DFT results

crystal; symmetry; functional; remark; energy per atom referenced to the C2/m structure [meV/atom]
cubic SbSe2; Pa-3; r2SCAN+rVV10; doubtful: it includes the strain energy of another functional's geometry; 226.3
lonsdaleite (C); P63/mmc; SCC-DFTB (tight binding); -; -265.0
CaCu2Sn2; I4/mmm; revTPSS; doubtful: it includes the strain energy of another functional's geometry; 58.40